Computed values

ZrSi2O6 (C222), -2% uniaxial strain along [100] / PBE / m_e*: 0.69 m0
Ge5SiN8 (F-43m, No. 216) / PBE / m_e*: 0.39 m0
MoO3 (Pna21) / RPBE / m_e*: 0.44 m0
Mg2ZnO3 (P-3m1, No. 164), (11-20) biaxial strain, ε = +0.5% / WC / m_e*: 0.31 m0
SiGe (P2_1/m, No. 11), +2% (001) biaxial strain, out-of-plane dimension fixed / PBEsol / m_e*: 0.14 m0
InGa2AlO6 (Cm, No. 8), (010) biaxial strain, ε = +1% / revPBE+D3(BJ) / m_e*: 0.25 m0
cubic PbTiO3 (Pm-3m, No. 221) / PBEsol (remark: doubtful) / m_e*: 0.64 m0
Ge3SiO8 (R-3, No. 148), +2.4% (0001) biaxial strain, out-of-plane dimension fixed / r²SCAN+D3(BJ) / m_e*: 0.20 m0